r2SCAN+D3(BJ) run on Ga2AlSb3 (P3m1, No. 156) finished: atomic volume = 28.6 Å3/atom
DFT-PBE run on MnI2, freestanding sheet (remark: not the ground state) finished: ionization potential (IP) = 5.50 eV
DFT (LDA) run on GaP finished: relative permittivity ε_r (electronic contribution, averaged over directions) = 10.58, orientationally averaged refractive index in the long-wavelength limit = 3.253, birefringence (n_e − n_o) = 0.000; vs expt.: electronic permittivity = 9.08, refractive index = 3.452 (zinc blende, at 545 nm)
DFT-PBE run on MgHg4O5 (R3m) finished: heat of formation = -0.61 eV per atom